Simulation summary

Q: What does r2SCAN ΔSCF on r2SCAN+rVV10 geometries give for a surface Ru atom (bonded to 12 Ru; 3.0 Å below the surface's top heavy atom; one of 8 alike) of clean (10-10) surface of ruthenium?
A: The core-level Ru 3d5/2 binding energy (from the Fermi level, calibrated to one measured line) is 280.07 eV, the core-level Ru 3d5/2 binding-energy shift (relative to the substrate's own line) is 0.08 eV, the initial-state part of the Ru 3d5/2 shift (relative to the substrate's own line) is 0.10 eV and the final-state (screening) part of the Ru 3d5/2 shift (relative to the substrate's own line) is -0.02 eV.